DFT results

## pristine β-Si3N4(0001), N atom (bonded to 2 C and Si, and to Si of the surface; one of 2 alike) of intact adsorbed SiMe2(NMe2)2, 0.67 nm⁻² coverage
PBEsol ΔSCF on r²SCAN+rVV10 geometries results
remark: its lab check passed, but had no case like this; the surface is metastable, as it has a lower form; at best metastable, as a reacted form is lower
N 1s BE (vs. E_vac of the adsorbate-free surface, one-point calibration to experiment): 405.87 eV
N 1s relative binding energy (substrate line set to zero): 3.06 eV

## hydroxylated monoclinic HfO2(001), with 7.6 bridging OH per nm², N atom (bonded to 3 H, and to Hf of the surface; donating an H bond to O) of intact adsorbed NH3, coverage 0.95 per nm²
HSE06 ΔSCF on r²SCAN+rVV10 geometries results
remark: its lab check passed, but had no case like this
N 1s BE (vs. E_vac of the adsorbate-free surface, one-point calibration to experiment): 405.31 eV